formula; symmetry; method; remark; result
NiHgAsBr; P3m1; SevenNet-l3i5 (machine-learned potential); doubtful: it relaxed to a cell whose proportions differ from the given one's by over 8%; "shear modulus (Hill average) 8.68 GPa; Young's modulus (Hill average) 24.85 GPa; elastic constant C11 63.04 GPa; elastic constant C12 50.76 GPa; elastic constant C13 59.80 GPa; elastic constant C33 112.2 GPa"
Cr4C3N; Pm-3m; PET-OMat-S (machine-learned potential); not the ground state; "shear modulus (Hill average) 126.8 GPa; Young's modulus (Hill average) 318.5 GPa; elastic constant C11 464.6 GPa; elastic constant C12 93.76 GPa; elastic constant C44 97.90 GPa"
CdGeO3 (cadmium metagermanate); R-3c; MACE-MPA-0 (machine-learned potential); -; "shear modulus (Hill average) 78.93 GPa; Young's modulus (Hill average) 206.2 GPa; elastic constant C11 321.8 GPa; elastic constant C12 152.8 GPa; elastic constant C13 92.40 GPa; elastic constant C33 288.6 GPa"
PdPt4; R-3m; PET-MAD-S 1.6 (machine-learned potential); -; "shear modulus (Hill average) 32.01 GPa; Young's modulus (Hill average) 91.27 GPa; elastic constant C11 265.2 GPa; elastic constant C12 183.8 GPa; elastic constant C13 171.7 GPa; elastic constant C33 261.1 GPa"
FePd; Pm-3m; EAM (force field); not the ground state; "shear modulus (Hill average) 42.67 GPa; Young's modulus (Hill average) 118.1 GPa; elastic constant C11 186.7 GPa; elastic constant C12 162.0 GPa; elastic constant C44 91.28 GPa; Poisson's ratio (Hill average) 0.384"
LuTbCr4; F-43m; SevenNet-0 (machine-learned potential); -; "shear modulus (Hill average) 29.59 GPa; Young's modulus (Hill average) 79.63 GPa; elastic constant C11 125.8 GPa; elastic constant C12 66.11 GPa; elastic constant C44 29.41 GPa; Poisson's ratio (Hill average) 0.346"
YMg2PO6; Cc; MACE-MPA-0 (machine-learned potential); -; "shear modulus (Hill average) 38.05 GPa; Young's modulus (Hill average) 101.7 GPa; Poisson's ratio (Hill average) 0.336; longitudinal speed of sound in a polycrystal 6.433 km/s; transverse speed of sound in a polycrystal 3.194 km/s; elastic Debye temperature 469.1 K"
Gd2Co2AlAs; P4mm; PET-OMat-S (machine-learned potential); -; "shear modulus (Hill average) 32.65 GPa; Young's modulus (Hill average) 81.59 GPa; elastic constant C11 103.4 GPa; elastic constant C12 10.58 GPa; elastic constant C13 46.16 GPa; elastic constant C33 76.50 GPa"
cubic scandium nitride; -; MACE-MPA-0 (machine-learned potential); -; "shear modulus (Hill average) 164.3 GPa; Young's modulus (Hill average) 383.8 GPa; elastic constant C11 387.7 GPa; elastic constant C12 94.82 GPa; elastic constant C44 177.5 GPa; Poisson's ratio (Hill average) 0.168"
ZrS2 (zirconium disulfide); P-3m1; DFT-LDA; -; "shear modulus (Hill average) 31.65 GPa; Young's modulus (Hill average) 77.03 GPa; elastic constant C11 151.9 GPa; elastic constant C12 29.75 GPa; elastic constant C13 11.13 GPa"
AlGaInP3; P3m1; PET-MAD-S 1.6 (machine-learned potential); -; "shear modulus (Hill average) 40.63 GPa; Young's modulus (Hill average) 102.9 GPa; elastic constant C11 133.5 GPa; elastic constant C12 46.15 GPa; elastic constant C13 37.50 GPa; elastic constant C33 153.2 GPa"
V4CuCaO12; P-1; PET-OMat-S (machine-learned potential); -; "shear modulus (Hill average) 25.20 GPa; Young's modulus (Hill average) 60.96 GPa; Poisson's ratio (Hill average) 0.209; longitudinal speed of sound in a polycrystal 4.587 km/s; transverse speed of sound in a polycrystal 2.781 km/s; elastic Debye temperature 378.4 K"